Computed values

DFT-PBEsol predicts that Fe2Ir3RhPt3 intermetallic (Cm) (remark: not the ground state) has a mean separation ⟨d⟩ between iridium and its 12 closest neighbors of 2.686 Å and a mean separation ⟨d⟩ between rhodium and its 12 closest neighbors of 2.699 Å.
DFT-r2SCAN predicts that the (010) surface plane of Mn6Rh5Pd intermetallic (Cmmm) (19.1-Å-thick slab) has a magnetization M of 2.26 μ_B/atom.
DFT-PBEsol gives Rh8Al5Ga3 intermetallic (P1) a formation enthalpy of -0.82 eV atom⁻¹.
r2SCAN+D3(BJ) predicts that Al5InGa2Te4Se4 (Pm) has a volume per atom of 28.3 Å³/atom.
r2SCAN+rVV10 predicts that vanadium at the titanium position in L21 TiCu2Al (substitution level 1/8) (remark: doubtful: it includes the strain energy of another functional's geometry) has an energy of substitution of 1.06 eV.
WC gives the (10-10) surface plane of SrNiCu2 intermetallic (R-3m) (3.6-Å-thick slab) a work function Φ of 3.57 eV.
DFT-r2SCAN predicts that Ge_Al in Zr6InAl intermetallic (Pm-3) (substitution level 1/4) has an a-axis lattice constant of 5.586 Å, an average distance from the dopant site to its 12 nearest neighbors of 3.099 Å and a volumetric strain based on volume per atom of -0.422 %.
DFT-HSE06 gives V_Ga⁰ in ZrIn2Ga intermetallic (I4/mmm) (simulation box of 36 atoms) a mean density of states in a window of roughly ±0.4 eV centred on EF of 0.326 states/eV per atom.
HSE12 gives the (100) surface of Mn4Co3Ni (I4/mmm) (8.0 Å film) (remark: doubtful: it includes the strain energy of another functional's geometry) a surface energy σ of 1.16 J/m^2.
MS-B86bl predicts that Pd2AuCu4 (Cmcm) (remark: doubtful: it includes the strain energy of another functional's geometry) has a formation enthalpy of -0.09 eV atom⁻¹.
HSE06+D3(BJ) gives Zr2TiVS8 (zirconium titanium vanadium sulfide) (P-3m1) a calculated maximum gap around the Fermi energy of 0.241 eV, a calculated gap between the highest occupied and lowest unoccupied levels of 0.241 eV and a maximum site-projected spin moment of 1.363 Bohr magnetons.
DFT-PBEsol predicts that a slab cut parallel to the (101) plane of CoAu5 intermetallic (t_film ≈ 11 Å, surface ∥ parent {331}_cubic, outermost Au → Ni) has a work function Φ of 4.84 eV.
DFT-HSE06 predicts that the (110) surface plane of LaTaO4 (lanthanum tantalum oxide) (Cmc21) (3.8-Å-thick slab) has a mean NN distance of 1.953 Å, a film thickness (nucleus to nucleus) of 3.296 Å and a minimum distance between any two atoms of 1.797 Å.
DFT (LDA) predicts that the (010) surface of Cd5S3SeTe (Imm2) (4.3 Å film) has a CBM depth below vacuum of 3.97 eV.
DFT-HSE06 predicts that V_Cd⁰ (site 4 of 5) in Cd5Hg3Se6Te2 (P1) (simulation box of 32 atoms) has a calculated maximum gap around the Fermi energy of 0.785 eV and a calculated gap between the highest occupied and lowest unoccupied levels of 0.000 eV.
DFT-r2SCAN gives Cu5AuSn2 intermetallic (Amm2) a formation enthalpy of 0.03 eV atom⁻¹.
MACE-MPA-0 (machine-learned potential) predicts that the (100) surface of K2PdS2 (Immm) (10.8 Å film) has a surface energy σ of 0.69 J/m^2.
PET-OMat-S (machine-learned potential) gives Pd3AuBi2Sb6 (palladium gold bismuth antimonide) (R-3) (remark: without LO-TO splitting) a top zone-centre optical mode of 166 cm-1.
r2SCAN-L predicts that Ti2Ag3Al3 intermetallic (Pmmm) has a mean density of states in a window of roughly ±0.4 eV centred on EF of 0.700 states/eV per atom.
DD-PBE0 gives MgHg2Zn2Se5 (I-4m2) a calculated maximum gap around the Fermi energy of 1.276 eV and a calculated gap between the highest occupied and lowest unoccupied levels of 1.276 eV.
PET-OMat-S (machine-learned potential) gives MgSc3Ru2Ir2Zn4 (Cm) a formation enthalpy of -0.44 eV atom⁻¹.
BEEF-vdW predicts that V_Ga⁰ (5-fold site) in La2Pd4Ga3Si (lanthanum palladium gallium silicide) (C222) (simulation box of 30 atoms) has a mean density of states in a window of roughly ±0.4 eV centred on EF of 0.574 states/eV per atom.
DFT-PBEsol gives O_i⁰ in Cd3Zn4S4Se3 (R3m) (42-site supercell, all Δμ = 0 relative to the elemental phases) a formation enthalpy of 0.16 eV.
DFT-r2SCAN predicts that Fe9Co2Pt intermetallic (P4/mmm) has a mean density of states in a window of roughly ±0.4 eV centred on EF of 0.425 states/eV per atom, a degree of spin polarisation around EF of -39.23 % and a maximum site-projected spin moment of 2.923 Bohr magnetons.